DFT results

With r²SCAN+rVV10, we obtain for the reaction Hf-O + H2 → Hf-H + H-O of one molecule with one Hf-O bond in HfO2 (amorphous) (TS, one representative scissile bond (originally 2.2 Å), attacked Hf centre bound to 8 O, leaving-group O bound to 3 Hf at 103° and 144° to the scissile bond) (remark: a learned potential made the glass; other bonds change too; the attacked bond doesn't fully break; a higher saddle may lie on the way) a net Bader charge of the hafnium atom under attack of 2.64 e, a Bader effective charge of the departing O atom of -1.29 e, a Bader charge of the molecule's attacking hydrogen of -0.47 e and a transferred-H Bader charge of 0.44 e.
With r²SCAN with HSE06 band edges, we obtain for In replacing Te in alpha-TeO2 (remark: a further charge may be stable) a highest stable defect charge state of -1 e and a minimum stable charge q_min of -3 e.
With LAK on r²SCAN geometries, we obtain for an O atom (bonded to 3 Ga; 3.38 Å from the defect) at an O vacancy (charge +2; the missing O was bonded to 2 Ga and 1 Zn; nearest metals Ga at 2.0 Å, Zn at 2.4 Å, Ga at 2.9 Å, Ga at 3.0 Å and Ga at 3.1 Å) in gallium zinc oxide (amorphous, 5 Ga per 1 Zn) (remark: such values missed their lab check; a learned potential made the glass; includes a lasting rearrangement of the glass) a ¹⁷O quadrupole coupling constant (C_Q) of 5.09 MHz.
With r²SCAN+rVV10, we obtain for a B atom (in B2H5; bonded to 3 H and B, and to 2 Ni and Al of the surface) of reacted B2H6 (split into B2H5 (on Al and Ni) and H (on Ni)) on clean NiAl(110) surface (adsorbate coverage of 1.08 per nm²) (remark: other products may be lower) a minimum B–H bond length of 1.23 Å, a longest B–H bond length of 1.30 Å, a B-B bond distance of 1.79 Å, a shortest B–Ni_surf bond distance of 2.11 Å, a longest adsorbate–surface B–Ni bond of 2.18 Å and a bond length between adsorbate B and surface Al of 2.29 Å.